- CuGaSiO4 (Cc): r²SCAN unit-cell edge length a 6.019 angstrom, b-axis length 10.40 angstrom, c-axis lattice parameter 5.676 angstrom, crystal density 4.749 g/cm^3, average nearest-neighbor distance ⟨d_NN⟩ 1.694 angstrom, angle β between the conventional lattice vectors a and c 117.5 degrees